First-principles data

tetragonal Be$_{2}$RuSc$_{2}$ in P4/mbm by LDA => mean atomic volume 14.0 Å³ per atom
orthorhombic CuLi$_{3}$O$_{2}$ in Ibam by PBEsol, Reuss's bound at 300 K => Reuss-averaged bulk modulus at 300 K (PBEsol) 77.8 GPa